Simulation summary

With RPBE on rescaled rev-vdW-DF2 geometries, we obtain for Pt in place of one Rh atom in the top plane of the stepped Rh(211) surface (remark: the same calculation in rev-vdW-DF2 missed its lab check on pure metals) a substitution energy E_sub (Pt on the Rh site, elemental solid reference states) of -0.46 eV and an E_segr from a like site at 4.5 Å depth to this site (negative if exothermic) of -0.39 eV.
Calculations on amorphous W4N with one W atom replaced by Sn (arithmetic mean over sites) with r2SCAN (remark: not checked against measurements; a learned potential made the glass) yield a ΔE_sub, reference: bulk Sn, bulk W of 1.05 eV.
Calculations on W in place of one Mo atom 1.7 Å below the Si-terminated hexagonal MoSi2(10-11) surface with RPBE on rescaled rev-vdW-DF2 geometries (remark: the same calculation in rev-vdW-DF2 missed its lab check on pure metals) yield a substitution energy E_sub (W on the Mo site, elemental solid reference states) of 0.49 eV and an E_segr from a like site at 4.6 Å depth to this site (negative if exothermic) of -0.01 eV.
With r²SCAN+rVV10 on rescaled rev-vdW-DF2 geometries, we obtain for the N-terminated (10-11) surface of epsilon-phase TaN containing one F-on-Ta point defect at a depth of 0.6 Å (fluorine relaxes away from the ideal site) (remark: the same calculation in rev-vdW-DF2 missed its lab check on pure metals; metastable, as the impurity lies over 1 eV lower away from the site) an E_f(F_Ta) vs. HF(g) − 0.5 H2(g) and solid Ta of 0.26 eV.
With RPBE on rescaled rev-vdW-DF2 geometries, we obtain for substitutional Al at a top-layer Si site of the Si-terminated IrSi(011) surface (axes chosen so that b < a < c) (remark: the same calculation in rev-vdW-DF2 missed its lab check on pure metals) a substitution energy E_sub (Al on the Si site, elemental solid reference states) of 0.10 eV and an E_segr from a like site at 4.5 Å depth to this site (negative if exothermic) of -0.18 eV.
Calculations on In-doped Cu(100) (one substitutional dopant, site 5.4 Å below the surface) with rev-vdW-DF2 (remark: this method missed its lab check on pure metals) yield a formation energy of substitutional In at the Cu site relative to InH3(g) − 3/2 H2(g) and Cu(s) of -1.75 eV.
With r²SCAN+rVV10 on rescaled rev-vdW-DF2 geometries, we obtain for C in place of one Mo atom 1.4 Å below the Mo(100) surface (C relaxes off the site) (remark: the same calculation in rev-vdW-DF2 missed its lab check on pure metals; metastable, as a structure with a displaced host atom lies lower) a ΔEf(C_Mo) vs. CH4(g) − 2 H2(g) and solid Mo of 2.32 eV and an E_segr from a like site at 4.6 Å depth to this site (negative if exothermic) of -1.84 eV.
Calculations on O-doped Pd(111) (one substitutional dopant, site 4.5 Å below the surface) (oxygen relaxes away from the ideal site) with RPBE on rescaled rev-vdW-DF2 geometries (remark: the same calculation in rev-vdW-DF2 missed its lab check on pure metals) yield a reaction energy for substituting O for Pd, consuming H2O(g) and releasing H2(g) and Pd(s) of 3.52 eV.
Calculations on Pt in place of one Si atom 2.8 Å below the Si/Ti-terminated C54-TiSi2(131) surface (axes a < b < c) with BEEF-vdW on rescaled rev-vdW-DF2 geometries (remark: the same calculation in rev-vdW-DF2 missed its lab check on pure metals) yield a substitution energy E_sub (Pt on the Si site, elemental solid reference states) of 0.39 eV and an E_segr from a like site at 4.6 Å depth to this site (negative if exothermic) of -0.48 eV.
Calculations on chlorine replacing one host atom in the outermost plane of the ruthenium (10-10) surface (Cl relaxes off the site) with r²SCAN+rVV10 on rescaled rev-vdW-DF2 geometries (remark: the same calculation in rev-vdW-DF2 missed its lab check on pure metals; metastable, as the impurity lies lower away from the site) yield an E_f(Cl_Ru) vs. HCl(g) − 0.5 H2(g) and solid Ru of -0.60 eV and an E_segr from a like site at 4.6 Å depth to this site (negative if exothermic) of -5.24 eV.
With r²SCAN+rVV10 on rescaled rev-vdW-DF2 geometries, we obtain for magnesium substituting for a single rhodium atom 0.8 Å beneath the silicon-terminated (011) surface of RhSi in the MnP structure (axis convention b < a < c, Mg relaxes away from the substitutional site) (remark: the same calculation in rev-vdW-DF2 missed its lab check on pure metals) a substitution energy E_sub (Mg on the Rh site, elemental solid reference states) of 1.24 eV and an E_segr from a like site at 3.3 Å depth to this site (negative if exothermic) of -0.61 eV.
Calculations on a single Rh-for-Al substitution 2.2 Å under the mixed Al–Ir termination of IrAl(110) with BEEF-vdW on rescaled rev-vdW-DF2 geometries (remark: the same calculation in rev-vdW-DF2 missed its lab check on pure metals) yield a substitution energy E_sub (Rh on the Al site, elemental solid reference states) of 2.98 eV and an E_segr from a like site at 4.4 Å depth to this site (negative if exothermic) of -0.33 eV.
With r²SCAN+rVV10 on rescaled rev-vdW-DF2 geometries, we obtain for the TaSi2(10-12) slab with one I atom substituted at the Ta site 4.2 Å below its Si-terminated surface (remark: the same calculation in rev-vdW-DF2 missed its lab check on pure metals; metastable, as a structure with a displaced host atom lies lower) an E_f(I_Ta) vs. HI(g) − 0.5 H2(g) and solid Ta of 7.26 eV.
With BEEF-vdW on rescaled rev-vdW-DF2 geometries, we obtain for Sn in place of one Rh atom 0.2 Å below the Al/Rh-terminated RhAl(110) surface (Sn relaxes off the site) (remark: the same calculation in rev-vdW-DF2 missed its lab check on pure metals) an impurity formation energy E_form for Sn in place of Rh, relative to the elemental solids α-Sn and Rh of 1.31 eV and an E_segr from a like site at 4.3 Å depth to this site (negative if exothermic) of -3.18 eV.
With RPBE on rescaled rev-vdW-DF2 geometries, we obtain for Ru in place of one Si atom 1.9 Å below the Co/Si-terminated CoSi2(110) surface (remark: the same calculation in rev-vdW-DF2 missed its lab check on pure metals) a substitution energy E_sub (Ru on the Si site, elemental solid reference states) of 0.87 eV and an E_segr from a like site at 3.8 Å depth to this site (negative if exothermic) of 0.12 eV.
Calculations on Si/Ti-terminated Ti5Si3(0001) with one Ti atom 5.1 Å below the surface replaced by W with BEEF-vdW on rescaled rev-vdW-DF2 geometries (remark: the same calculation in rev-vdW-DF2 missed its lab check on pure metals) yield a substitution energy E_sub (W on the Ti site, elemental solid reference states) of 0.97 eV.
With rev-vdW-DF2, we obtain for a single Mg-for-Cu substitution 3.5 Å under the terminating Al plane of θ-CuAl2(001) (remark: this method missed its lab check on pure metals) a substitution energy E_sub (Mg on the Cu site, elemental solid reference states) of 1.63 eV.
With rev-vdW-DF2, we obtain for a single H-for-Ni substitution 0.5 Å under the mixed Ni–Si termination of NiSi(111) (axes b < a < c, H sits at the side of the vacancy, whose formation is included) (remark: this method missed its lab check on pure metals; metastable, as the impurity lies lower away from the site) a substitution energy (H taken from gaseous ½ H2, Ni returned to ferromagnetic solid Ni) of 1.40 eV and an E_segr from a like site at 4.0 Å depth to this site (negative if exothermic) of -0.98 eV.
Calculations on C in place of one Ir atom 1.8 Å below the Ir(100) surface (C relaxes off the site) with BEEF-vdW on rescaled rev-vdW-DF2 geometries (remark: the same calculation in rev-vdW-DF2 missed its lab check on pure metals; the real surface reconstructs, unlike this one) yield a ΔEf(C_Ir) vs. CH4(g) − 2 H2(g) and solid Ir of 2.01 eV and an E_segr from a like site at 3.8 Å depth to this site (negative if exothermic) of -2.34 eV.
Calculations on Al/Sc-terminated Al3Sc(111) with one Sc atom 2.6 Å below the surface replaced by Ir with r²SCAN+rVV10 on rescaled rev-vdW-DF2 geometries (remark: the same calculation in rev-vdW-DF2 missed its lab check on pure metals) yield a substitution energy E_sub (Ir on the Sc site, elemental solid reference states) of 0.76 eV and an E_segr from a like site at 4.9 Å depth to this site (negative if exothermic) of -0.72 eV.
With RPBE on rescaled rev-vdW-DF2 geometries, we obtain for the ZrSi2(021) slab with one Cu atom substituted at the Zr site 4.6 Å below its Si-terminated surface (axes c < a < b, Cu relaxes off the site) (remark: the same calculation in rev-vdW-DF2 missed its lab check on pure metals) a substitution energy E_sub (Cu on the Zr site, elemental solid reference states) of 3.73 eV.
With r²SCAN+rVV10 on rescaled rev-vdW-DF2 geometries, we obtain for the NbSi2(10-12) slab with one Pt atom substituted at the Nb site 3.3 Å below its Si-terminated surface (remark: the same calculation in rev-vdW-DF2 missed its lab check on pure metals) a substitution energy E_sub (Pt on the Nb site, elemental solid reference states) of 1.22 eV and an E_segr from a like site at 4.1 Å depth to this site (negative if exothermic) of -0.43 eV.
Calculations on Ge in place of one Al atom 2.1 Å below the Al/Ni-terminated NiAl(110) surface with r²SCAN+rVV10 on rescaled rev-vdW-DF2 geometries (remark: the same calculation in rev-vdW-DF2 missed its lab check on pure metals) yield a substitution energy E_sub (Ge on the Al site, elemental solid reference states) of 0.96 eV and an E_segr from a like site at 4.2 Å depth to this site (negative if exothermic) of -0.14 eV.
With BEEF-vdW on rescaled rev-vdW-DF2 geometries, we obtain for the Mo3Si(110) slab with one In atom substituted at the Mo site 1.5 Å below its Si-terminated surface (indium relaxes away from the ideal site) (remark: the same calculation in rev-vdW-DF2 missed its lab check on pure metals) a formation energy of substitutional In at the Mo site relative to InH3(g) − 3/2 H2(g) and Mo(s) of -0.55 eV and an E_segr from a like site at 4.1 Å depth to this site (negative if exothermic) of -1.48 eV.